{"formula": "Pt2Sn2MoWS12", "sg": "C2", "xc": "r²SCAN+rVV10", "mean distance from Mo to its 6 nearest neighbours [Å]": 2.418, "mean distance from W to its 6 nearest neighbours [Å]": 2.405}
{"formula": "HfMoZr6O16", "sg": "I222", "xc": "r2SCAN", "mean distance from Mo to its 6 nearest neighbours [Å]": 2.046}
{"formula": "Mo3VSe5Te3", "sg": "Pm", "xc": "r²SCAN+D3(BJ)", "mean distance from Mo to its 6 nearest neighbours [Å]": 2.602}
{"formula": "NbMo5CN5", "sg": "Pm", "xc": "r2SCAN", "mean distance from Mo to its 6 nearest neighbours [Å]": 2.185}
{"formula": "Hf4TaMo3Ge4", "sg": "Pm", "xc": "r2SCAN", "mean distance from Mo to its 6 nearest neighbours [Å]": 2.665, "mean distance from Ta to its 6 nearest neighbours [Å]": 2.679}
{"formula": "Ta4MoWO12", "sg": "C2/m", "xc": "r2SCAN", "mean distance from Mo to its 6 nearest neighbours [Å]": 2.141, "mean distance from W to its 6 nearest neighbours [Å]": 2.059}
{"formula": "NbMoWSe6", "sg": "Cm", "xc": "r²SCAN+D3(BJ)", "mean distance from Mo to its 6 nearest neighbours [Å]": 2.536, "mean distance from W to its 6 nearest neighbours [Å]": 2.532}
{"formula": "Mo2PtSe6", "sg": "C2/m", "xc": "r²SCAN+rVV10", "mean distance from Mo to its 6 nearest neighbours [Å]": 2.575}
{"formula": "HfMoS2TeSe", "sg": "Imm2", "xc": "r2SCAN", "mean distance from Mo to its 6 nearest neighbours [Å]": 2.572}
{"formula": "Ta2Mo3CrN6", "sg": "C2/m", "xc": "r2SCAN", "mean distance from Mo to its 6 nearest neighbours [Å]": 2.198}